Simulation summary

- ordered Ta$_{0.5}$Nb$_{0.5}$CuAl (Amm2), neutral aluminum on the copper site (site 2 of 3), 36-atom cell: HLE17 electronic density of states near the Fermi level (within about 0.4 eV) 0.629 states/eV per atom
- MnS$_{2}$Zr$_{6}$ (P31m), neutral argon at an interstitial site, 27-atom cell: DFT-PBEsol electronic density of states near the Fermi level (within about 0.4 eV) 0.802 states/eV per atom, largest single-site spin moment (m$_{max}$) 0.000 μB
- S$_{2}$Ta (P4$_{2}$/mnm): HISS electronic density of states near the Fermi level (within about 0.4 eV) 0.362 states/eV per atom
- BaBiPdSb (P2$_{1}$/m), neutral vacancy on the barium sublattice, 32-atom cell: HISS electronic density of states near the Fermi level (within about 0.4 eV) 0.325 states/eV per atom
- HfPd$_{9}$Zn$_{2}$ (P4/mmm): DFT (r2SCAN) electronic density of states near the Fermi level (within about 0.4 eV) 0.768 states/eV per atom
- ordered Hf$_{0.25}$Zr$_{0.75}$Zn$_{2}$ (P3m1), neutral vacancy on the zinc sublattice (site 2 of 4), 36-atom cell: DFT (r2SCAN) electronic density of states near the Fermi level (within about 0.4 eV) 0.902 states/eV per atom
- HfZrRe4 (P63mc): rSCAN electronic density of states near the Fermi level (within about 0.4 eV) 0.831 states/eV per atom
- alpha-Ta: DFT-PBEsol electronic density of states near the Fermi level (within about 0.4 eV) 1.336 states/eV per atom, VRH shear modulus G 64.17 GPa, modulus of elasticity (Hill average) 174.3 GPa, C$_{11}$ 277.3 GPa, C$_{12}$ 169.3 GPa, C$_{44}$ 72.02 GPa [experiment: shear modulus = 69 GPa (bcc (A2)), Young's modulus = 186 GPa (bulk), C11 = 267 GPa (single crystal, 300 K), C12 = 161 GPa (bcc, single crystal, 298 K), C44 = 82 GPa (bcc)]
- Al$_{3}$Pt (Cmcm), neutral vacancy on the aluminum sublattice (3-fold site), 32-atom cell: MS-B86bl electronic density of states near the Fermi level (within about 0.4 eV) 0.321 states/eV per atom
- NTiV$_{2}$ (P4/nmm): DFT (r2SCAN) electronic density of states near the Fermi level (within about 0.4 eV) 0.765 states/eV per atom
- Ti3Ta4SiC4 (P3m1), Mo substituting for Ta (site 1 of 4), 1 in 16: DFT-PBEsol electronic density of states near the Fermi level (within about 0.4 eV) 0.472 states/eV per atom
- Ge$_{3}$InIr$_{4}$Sr$_{2}$ (P$\bar{4}$m2), neutral vacancy on the iridium sublattice (site 2 of 3), 30-atom cell: hybrid DFT (HSE06) electronic density of states near the Fermi level (within about 0.4 eV) 0.353 states/eV per atom
- ordered Mg$_{0.875}$Zn$_{0.125}$ (P$\bar{6}$m2), neutral vacancy on the zinc sublattice, 48-atom cell: DFT-PBEsol (remark: doubtful) electronic density of states near the Fermi level (within about 0.4 eV) 0.341 states/eV per atom
- B$_{4}$CaV (P6/mmm): optB88-vdW electronic density of states near the Fermi level (within about 0.4 eV) 0.346 states/eV per atom
- InO$_{4}$W (P2$_{1}$/c), substitutional fluorine on the oxygen site (2-fold site), 1 in 16: HISS electronic density of states near the Fermi level (within about 0.4 eV) 0.249 states/eV per atom
- Hf$_{3}$NZn$_{3}$ (Fd$\bar{3}$m), substitutional zirconium on the hafnium site, 1 in 12: hybrid DFT (HSE06) electronic density of states near the Fermi level (within about 0.4 eV) 0.494 states/eV per atom
- C$_{6}$Sc$_{8}$Ti (P1), far pair: DFT (r2SCAN) electronic density of states near the Fermi level (within about 0.4 eV) 0.633 states/eV per atom
- SeSiU (I4/mmm), neutral boron at an interstitial site, 30-atom cell: DFT-PBEsol electronic density of states near the Fermi level (within about 0.4 eV) 1.675 states/eV per atom, spin polarization P close to the Fermi level 61.64 %, M$_{tot}$ per cell 17.42 μB, largest single-site spin moment (m$_{max}$) 1.563 μB
- Si$_{2}$Ta (P3$_{1}$12), substitutional molybdenum on the silicon site, 1 in 18: r²SCAN+SOC electronic density of states near the Fermi level (within about 0.4 eV) 0.329 states/eV per atom
- Ba$_{4}$Ca$_{5}$Sr$_{4}$ (I4/m): r²SCAN+D3(BJ) electronic density of states near the Fermi level (within about 0.4 eV) 1.392 states/eV per atom
- Ca2Ru2O7 (I41/amd), Pd substituting for Ru, 1 in 8: hybrid DFT (HSE06) (remark: doubtful: the cells may differ in a second way, such as a distortion that only some of them made, so their differences needn't come from the stated change) electronic density of states near the Fermi level (within about 0.4 eV) 0.323 states/eV per atom
- Zr2O (P-31m): hybrid DFT (HSE06) electronic density of states near the Fermi level (within about 0.4 eV) 0.294 states/eV per atom
- AlLaNiPt (R3m), substitutional gallium on the aluminum site, 1 in 8: DFT (r2SCAN) electronic density of states near the Fermi level (within about 0.4 eV) 0.557 states/eV per atom
- BiCuPd$_{6}$ (P4/mmm), substitutional lead on the bismuth site, 1 in 4: BLYP electronic density of states near the Fermi level (within about 0.4 eV) 0.900 states/eV per atom